Computed values

titanium monosilicide (TiSi) (Pnma), diffusion of interstitial iodine, at the energy minimum I displaces one Si atom and sits on its lattice site | RPBE on rescaled r²SCAN geometries (remark: not checked against measurements; the lowest interstitial has a host atom off its site, which may take a high barrier to reach; in the undisturbed crystal it would dissolve less, bind to vacancies much more strongly and perhaps move faster; the small cell strains the interstitial, raising its energy; the small cell strains the saddle, raising its energy) | migration barrier for diffusion along [100] (without zero-point energy): 1.87 eV | migration barrier for diffusion along [100] (with zero-point energy from r2SCAN): 1.86 eV